Computed values

Compound  Space group  Case  Method  Result
La2NiPtO6  R-3  -  r²SCAN  modulus of elasticity in shear 68 GPa; Young modulus 180 GPa
Eu2SnSb2H2  P-4m2  -  GGA-PBE  ΔH_f -0.53 eV per atom
CsOH (cesium hydroxide)  P4mm, tetragonal  -  HSE06  calculated E_g (direct) 5.41 eV
CuLuBaSe3  Cmcm, orthorhombic  gap: HSE06, wavelength: 589, thickness: 500  r²SCAN with independent particles and HSE06's gap  difference in optical absorption threshold between polarizations 0.54 eV; α(589 nm) 0.00 per μm; photovoltaic efficiency limit for an absorber thickness of 500 nm 8.3 %; ion-clamped dielectric constant within the independent-particle approximation (IPA) 6.48
ThCoN2  P4/mmm, tetragonal  -  r²SCAN  ΔH_f -1.06 eV per atom
Cr2ZnTeSe3  R-3m, rhombohedral  -  r²SCAN  density 5.71 g/cm^3; formation energy with respect to competing phases 24 meV/atom; E_coh 3.36 eV per atom
LaPt2Al3  C2/m  -  LDA  density 9.29 g/cm^3; density of states at the Fermi level 0.46 per eV per atom
GaScMgO4  R3m, rhombohedral  -  HSE06  calculated bandgap 5.01 eV
ZnCsSb  P63/mmc, hexagonal  -  a fit to the RPA's screening (on r²SCAN's bands)  inverse screening length 1.09 Å⁻¹
Cd2CoO4  Fddd  start: r²SCAN  spin-polarised G₀W₀@r²SCAN  energy of the lowest unoccupied d state above the CBM (G0W0 from r2SCAN) 0.00 eV
CsPF6  R-3m  -  HSE06  calculated E_g (direct) 10.00 eV
ilmenite-type manganese titanate  -  -  HSE06  magnetic moment per atom 0.00 μB per atom
LuO(OH)  P21/m  -  r²SCANh  ΔH_f -2.86 eV per atom
TiYCl7  R3, rhombohedral  -  r²SCAN+D4  density 2.58 g/cm^3; formation energy with respect to competing phases 95 meV/atom
YOBr  P4/nmm  -  HSE06  calculated bandgap 5.78 eV
K2CuMnF6  Cmmm  -  r²SCAN+U  ΔH_f -2.71 eV per atom